Compound & Functional & Remark & Result \\
\hline
hexagonal NbAu$_2$(10$\bar{1}$1) contact on cubic InSb(110) & r2SCAN+rVV10 with HSE06 band edges & this method failed a lab check: a barrier's change between two metals on one substrate & electron barrier height -0.311 eV; hole barrier height 0.399 eV \\
orthorhombic InVO$_4$(010) on a tetragonal CdSnP$_2$(101) substrate & r2SCAN+rVV10 & - & ideal work of separation 1.17 J m-2; shortest interatomic distance across the interface 1.61 Å; dipole-induced potential shift at the interface 2.79 eV \\